First-principles data

We ran HSE06 hybrid DFT on a (100) slab of tetragonal La₂Sc₂Sb₂P (No. 139) (9.6-Å-thick slab) and found that its work function is 3.2 eV.